Simulation summary

intermetallic MoPt₂Cu [P4/mmm], Re at the Mo position, site fraction 1/8 by rVV10 (remark: doubtful: it includes the strain energy of another functional's geometry) => energy of substitution 0.44 eV
RbK2Br3 [P1] by LDA => V/N 34.2 Å³/atom
Y₄CSn₂ [I4/mmm], Sb at the Sn position, site fraction 1/10 by SCAN+rVV10 (remark: doubtful: it includes the strain energy of another functional's geometry) => energy of substitution -0.40 eV
intermetallic Sr₃Au₂In₇ [C2/m] by BEEF-vdW => D(E) averaged from about 0.4 eV below to about 0.4 eV above E_F 0.425 states/eV per atom
CsInBr3 [R-3], (10-10) surface, 9.4 Å film by PBEsol => theoretical minimum direct band gap 1.294 eV
FeSi-type RuSi, Ni at the Si position, site fraction 1/16 by r2SCAN+rVV10 => energy of substitution 2.25 eV
In₂O₃ (indium oxide) [C2/m] by r2SCAN => density 7.486 g/cm^3, average nearest-neighbor distance 2.139 angstrom, lattice parameter a 13.70 angstrom, b-axis lattice constant 3.310 angstrom, cell length c 8.315 angstrom, conventional-cell β 101.5 deg; vs experimental value: In2O3 (cubic, Ia-3): density = 7.18 g/cm³ (298 K)
La₂TeS₂ [Fddd] by PET-OMat-S+D3(BJ) (machine-learned potential) => V/N 33.6 Å³/atom
Y₄Sc₂O₉ (yttrium scandium oxide) [P2₁/c] by r2SCAN => formation energy from the elements -3.75 eV per atom
SrPdSi₃ (strontium palladium silicide) [I4mm], (100) facet, film thickness 10.7 Å by r2SCAN => average nearest-neighbor distance 2.578 angstrom, film thickness measured between the outermost atomic centers 8.614 angstrom, minimum distance between any two atoms 2.347 angstrom
Sb₂S₂Te [R3m] by r2SCAN+D3(BJ) => formation energy from the elements -0.26 eV per atom
MgBeZn₂O₄ (magnesium beryllium zinc oxide) [I4̄2m], (100) facet, film thickness 6.6 Å by HSE06 => electron affinity (EA) 5.38 eV